First-principles data

InBiSb$_{2}$Te$_{6}$, two-dimensional crystal; GGA-PBE (remark: doubtful); ionisation energy 5.13 eV